According to MACE-MPA-0 (machine-learned potential), the (110) surface of CoNiAl2 (P4/mmm) (6.1 Å film) has an E_surf of 1.8 J m⁻².